Calculated properties

| Compound | Space group | Case | Theory | Remark | Result |
|---|---|---|---|---|---|
| tetragonal Cu2TiSb | No. 123 | Sb-site As (AsSb), 1 in 8 | r²SCAN | - | substitution energy -0.43 eV |
| Cu3Au-type SnPd3 | - | Pd-site Sb (SbPd), 1 in 24 | GGA-PBEsol | - | theoretical gap between filled and empty levels 0.000 eV |
| MgLaCu2Ga2 | P-3m1 | (11-20) surface, 8.5 Å film | LDA | - | theoretical band gap 0.00 eV |
| orthorhombic CuPt2Co2 (010) | No. 44 | 5.4 Å film | HSE | doubtful: it includes the strain energy of another functional's geometry | surface energy 1.67 J/m² |
| trigonal Ti2ZrTe6 | No. 162 | 2D sheet, 2 layers | SCAN+rVV10 | - | density of states within about 0.2 eV of the Fermi level 0.381 states/eV per atom |
| orthorhombic Sb2O3 (001) | No. 56 | 10.8 Å film | r²SCAN | - | ionization potential 5.37 eV |
| orthorhombic CoV5 | No. 65 | neutral interstitial C (C_i), 36-atom cell | WC | - | density of states within about 0.4 eV of the Fermi level 1.076 states/eV per atom |
| Pt3Ni2CuAl6 | Cmmm | neutral Al vacancy (next to 6 Al, 4 Ni and 4 Pt), 24-atom cell | r²SCAN | - | largest shift of a host atom 0.113 Å |
| monoclinic SnCsFBr2 (010) | No. 11 | 8.7 Å film | HISS+SOC | doubtful: the cells may differ in a second way, such as a distortion that only some of them made, so their differences needn't come from the stated change | electron affinity 2.15 eV |
| rhombohedral TaTlF6 (11-20) | No. 166 | 3.9 Å film | GGA-PBEsol | - | surface energy 0.07 J/m² |
| tetragonal Sn2Ag6Sr | No. 123 | neutral Sn vacancy (VSn), 36-atom cell | GGA-PBEsol | - | density of states within about 0.4 eV of the Fermi level 0.352 states/eV per atom |
| ZnO2 | Pa-3 | (110) surface, 6.9 Å film | HSE | - | theoretical smallest direct gap 3.411 eV |
| tetragonal Pt2Si | - | Pt-site Sn (SnPt), 1 in 16 | r²SCAN | doubtful | substitution energy 3.30 eV |
| tetragonal FeLiCl4 | No. 82 | - | TASK | - | largest spin moment on one atom 4.055 μB |
| Zr3Co4Ge2Si2 | Immm | neutral Co-on-Ge antisite, 33-atom cell, from the pure elements | HSE | doubtful: it includes the strain energy of another functional's geometry | formation energy 3.02 eV |
| orthorhombic Cu2LiKBr4 | No. 23 | Li-site Zn (ZnLi), 1 in 4 | r2SCAN+D3(BJ)-ATM | - | theoretical widest gap near the Fermi level 1.565 eV; theoretical gap between filled and empty levels 0.000 eV |
| PtFr2I6 | - | (111) surface slab, about 13 Å thick (on the ordered crystal's own axes) | GGA-PBEsol | - | electron affinity 4.66 eV |
| monoclinic ordered Sn0.6Ge0.4 | No. 8 | - | HSE | - | formation energy 0.22 eV per atom |
| cubic RhMo3 | No. 223 | - | r²SCAN | - | lattice constant a 4.960 Å; density 10.63 g/cm³; mean distance to the nearest neighbour 2.553 Å; mean distance from Rh to its 12 nearest neighbours 2.773 Å |
| hexagonal Cu3Ni (11-20) | No. 187 | 3.7 Å film | HSE | doubtful: it includes the strain energy of another functional's geometry | surface energy 1.41 J/m² |
| Sr2PtZn3Ge4 | P-4m2 | - | r2SCAN+SOC | - | density of states within about 0.4 eV of the Fermi level 0.336 states/eV per atom |
| cubic GaB3N4 | No. 215 | - | MACE-MPA-0+D3(BJ) (machine-learned potential) | - | bulk modulus 309 GPa |
| monoclinic Ti3KO6 | No. 11 | - | GGA-PBEsol | - | theoretical band gap 0.00 eV |
| monoclinic AuAg2Pd4 | No. 5 | - | AM05 | - | theoretical band gap 0.00 eV |
| rhombohedral ZnZr2N | No. 166 | - | GGA-PBEsol | without LO-TO splitting | highest zone-center phonon frequency 525 cm⁻¹ |
| Sr3Si2As4 | C2/c | (001) surface, 9.3 Å film | mBEEF | - | ionization potential 4.42 eV |
| monoclinic GaSe | No. 12 | - | r2SCAN+D3(BJ) | - | mean spacing of the layers 7.073 Å |
| bunsenite (NiO) | - | - | SOGGA | not the ground state; doubtful: the moment doesn't fit the electron count, so bands are partly filled on this k-mesh | theoretical gap between filled and empty levels 0.000 eV |
| orthorhombic V3CaSb4 | No. 69 | - | HSE | - | density of states within about 0.4 eV of the Fermi level 0.561 states/eV per atom |
| trigonal Ag2RhMg6 (10-10) | No. 164 | 8.0 Å film | vdW-DF | - | theoretical band gap 0.00 eV |
| MnPt2Ni9 | P-3m1 | (0001) surface, 18.6 Å film | GGA-PBEsol | doubtful | spin polarisation near the Fermi level -56.58 % |
| TaW4Si10 | I4/mmm | - | r²SCAN | - | lattice constant a 3.220 Å; lattice constant c 39.40 Å |